Simulation summary

[HSE06-D3(BJ)//r²SCAN+rVV10] a-SiO2 surface with an areal OH density of 4.1 × 10¹⁴ cm⁻², reaction O-H* + O-Pd(hfac)* → (O)2Pd* + Hhfac (later ligand exchange; following O-H* + Pd(hfac)2 → O-Pd(hfac)* + Hhfac; the grafted Pd is bonded to one O and one OH of the surface), 1.45 nm² supercell (remark: not checked against measurements; may be largely strain; one patch of a glass that a learned potential made): reaction energy to the separated products = 3.29 eV, energy of reaction to the adsorbed products, without desorption = 1.32 eV, desorption energy E_des of the gaseous product = 1.97 eV
[RPBE//rev-vdW-DF2] the reaction COH* → CO* + H* on Pt(111) (remark: not checked against measurements): reaction energy for separately adsorbed reactants and products = -0.48 eV
[RPBE//rev-vdW-DF2] reaction Zr(CH3)2Cp2* → Zr(CH3)Cp2* + CH3* on Al-terminated D023-ZrAl3(110) (remark: this method puts whole depositions too far uphill): reaction energy for separately adsorbed reactants and products = -0.49 eV
[r²SCAN+rVV10] InGaZnO4 with an amorphous structure, reaction Ga-O + HBr → Ga-Br + H-O of one molecule with one Ga-O bond, average of 3 typical bonds (remark: this method missed its lab check on reaction energies; a learned potential made the glass; the search is unsure in glasses with a metal; at some sites the attacked bond doesn't fully break; at some sites it includes a lasting rearrangement of the glass): reaction energy ΔE referenced to the isolated molecule and the bare glass, negative if favorable = 1.46 eV
[RPBE//rev-vdW-DF2] reaction Si3H8* → SiH3SiH2SiH2* + H* on Ni-terminated δ-Ni2Si(100) (axes b < a < c) precovered with 5.7 Cl per nm², surface cell area 1.05 nm² (remark: not checked against measurements; an adsorbed state may be short-lived; it may split as it lands; an adsorbate has partly split): reaction energy for separately adsorbed reactants and products = -0.07 eV
[optB88-vdW//rev-vdW-DF2] reaction Si3H8* → SiH3SiH2SiH2* + H* on Si-terminated CoSi2(111) precovered with 2.7 Me-amd per nm², 1.49 nm² cell, Me-amd: N,N'-dimethylacetamidinate (remark: not checked against measurements; the layer rearranges into a lower form than its reference; the layer has a lower arrangement that the search missed): reaction energy for separately adsorbed reactants and products = -0.77 eV
[RPBE//rev-vdW-DF2] Rh(CH2CHCH2)(ads) → Rh(ads) + CH2CHCH2(ads) on Rh(100) (remark: this method puts whole depositions too far uphill): reaction energy for separately adsorbed reactants and products = -0.03 eV
[r²SCAN+rVV10//rev-vdW-DF2] reaction Cu(CF3C(O)CC(CF3)O)(cod)* → Cu(cod)* + CF3C(O)CC(CF3)O* on Al/Cu-terminated θ-CuAl2(101), cod: 1,5-cyclooctadiene (remark: this method puts whole depositions too far uphill): reaction energy for separately adsorbed reactants and products = -1.06 eV
[r²SCAN+rVV10] amorphous CaMgSi2O6, reaction Ca-O + NH3 → Ca-NH2 + H-O of one molecule with one Ca-O bond, at one 2.36 Å bond picked as typical, with the attacked Ca bonded to 6 O, and the leaving O to 1 Si, 1 Mg and 1 Ca at angles of 104° and 129° to the bond (remark: this method missed its lab check on reaction energies; a learned potential made the glass; other bonds change too; the search is unsure in glasses with a metal; the attacked bond doesn't fully break): reaction energy ΔE referenced to the isolated molecule and the bare glass, negative if favorable = 1.72 eV
[optB88-vdW//rev-vdW-DF2] H2* dissociation to 2 H* on IrAl(110) (Al/Ir termination, 8.8 CH3/nm² precoverage), surface cell area 1.02 nm² (remark: not checked against measurements): reaction energy for separately adsorbed reactants and products = -0.51 eV
[RPBE//r²SCAN+rVV10] Si(111) surface with each topmost Si atom bonded to one H atom, etch step (*Si)2SiI2 → the surface without it + SiI2(g) (SiI2 leaving; once the site has reacted with 1 HI), 1.15 nm² surface cell (remark: r2SCAN+rVV10 missed its lab check on desorption): reaction energy to separated products = 1.35 eV
[RPBE//rev-vdW-DF2] H2O* → OH* + H* step on iridium(111) carrying 2.5 preadsorbed N,N'-dimethylacetamidinate (Me-amd) ligands per nm², 1.61 nm² cell, Me-amd: N,N'-dimethylacetamidinate (remark: not checked against measurements): reaction energy for separately adsorbed reactants and products = 0.62 eV
[PBE0-D3(BJ) on r²SCAN+rVV10 geometries] La2Si2O7 with an amorphous structure, reaction La-O + HCl → La-Cl + H-O of one molecule with one La-O bond, for a single typical 2.46 Å bond, target La 6-fold coordinated by O, leaving O attached to 1 Si and 2 La at 120° and 132° to the bond (remark: the same calculation in r2SCAN+rVV10 missed its lab check on reaction energies; a learned potential made the glass; other bonds change too; the search is unsure in glasses with a metal; the molecule falls apart with no barrier): reaction energy ΔE referenced to the isolated molecule and the bare glass, negative if favorable = 0.01 eV
[HSE06-D3(BJ)//r²SCAN+rVV10] hydrogen-passivated Si0.5Ge0.5(100)-2×1 surface with a single H bonded to every dimer atom, etch step (*Si)SiH3 + *Ge-H → *Si-*Ge + SiH4(g) (SiH4 leaving, with a neighbour's H; once the site has reacted with 2 H2), Si site with initial bond lengths Si–H 1.48, 1.49, 1.49 Å and Si–Si 2.35 Å, 2.35 Å bond cleaved, 1.22 nm² cell (remark: r2SCAN+rVV10 missed its lab check on desorption; may include the relief of strain in an etched pit; one random arrangement of the alloy): reaction energy to separated products = 2.17 eV
[r²SCAN+rVV10//rev-vdW-DF2] step in which adsorbed Al(C2H5)3 and adsorbed RuCl2(CO)3 react to give adsorbed Al(C2H5)3Cl and adsorbed RuCl(CO)3 on Al/Ru-terminated RuAl(110) (remark: this method puts whole depositions too far uphill; a bond is so stretched that an adsorbate may be little more than its pieces; the slab's lower magnetic state isn't used): reaction energy for separately adsorbed reactants and products = 0.18 eV
[r²SCAN+rVV10] amorphous As2Se3, reaction Se-Se + H2O → Se-OH + H-Se of one molecule with one Se-Se bond, at one 2.36 Å bond picked as typical, with the attacked Se bonded to 1 Se and 1 As, and the leaving Se to 1 Se and 1 As at an angle of 108° to the bond (remark: this method missed its lab check on reaction energies; a learned potential made the glass): reaction energy ΔE referenced to the isolated molecule and the bare glass, negative if favorable = 1.19 eV